Calculated properties

Mn3Ni3Li4Te2O16 [Cm, monoclinic] by r2SCAN+U => electrons per atom (filled shells, Te 5p) 1.3, band centre from the valence band top (filled shells, Te 5p) -6.80 eV, electrons per atom (filled shells, O 2p) 5.1, band centre from the valence band top (filled shells, O 2p) -3.89 eV
AlRbBr6 [P1, triclinic] by r2SCAN+rVV10 shifted to the HSE06 gap => calculated onset above band gap 0.04 eV, onset of direct absorption at 10 per μm 3.37 eV, direct absorption at 589 nm 0.00 per μm, efficiency of an ideal solar cell 0.5 μm thick by direct absorption 1.9 %
Hf4ZnC2As [P-6m2] by r2SCAN => field gradient Vzz (As) -3.51 ×10²¹ V/m², field gradient's asymmetry (As) 0.00, quadrupole coupling size (As) 26.4 MHz, highest NQR line (As) 13.2 MHz
CsAgAlF6 [Pnma] by r2SCAN => mean spins with what they induce (Ag) 1 μB